Calculated properties

Formula & Space group & System & Method & Substitution energy E$_{sub}$ [eV] \\
\hline
HfFeCoGa & F-43m & Ge substituting for Ga, 1 in 8 & PET-MAD-S 1.6 (machine-learned potential) & 0.30 \\